Simulation summary

An O atom (bonded to 3 In at 2.06 to 2.13 Å) in low-density non-crystalline InGaZnO4 (mass density 5.24 g/cm³) (defect-free quenched configuration #3) was studied in LAK on r2SCAN geometries (remark: such values missed their lab check; a learned potential made the glass; the sign means little, as η is near 1), where its nuclear quadrupole coupling constant C_Q of ¹⁷O equals -4.53 MHz.

Within r2SCAN+rVV10, bis(ethylcyclopentadienyl)ruthenium adsorbed on a full inhibitor layer of pivalic acid (bound by tBuCOOH + OH* → C5H9O2* + H2O; 0.7 per nm²) on methylated amorphous SiO2 with 2.8 Si-CH3/nm² and 1.4 OH/nm² (model of SiOCH) (1.45 nm² surface unit cell) (remark: one patch of a glass that a learned potential made; the slab may have a lower form) is found to have a d_min(H_molecule–O_surface) of 2.49 angstrom, a height of the precursor's Ru relative to the undisturbed layer's topmost non-H atom of 0.3 angstrom and a net Bader charge of the adsorbed molecule of 0.01 e.